Simulation summary

Q: What does MACE-MPA-0 (machine-learned potential) give for ZnHg5S2Te4 [P3m1]?
A: The single-crystal elastic constant C44 is 13.06 GPa, the ν (Hill average) is 0.325, the longitudinal sound velocity vl (polycrystalline) is 2.898 km s⁻¹, the transverse wave speed cT in a polycrystalline solid is 1.474 km s⁻¹ and the Debye temperature ΘD from the average sound velocity is 154.2 K.

Q: What does r2SCAN give for LaHf2Cu3In6 [C2/m]?
A: The V/N is 20.8 Å³ per atom.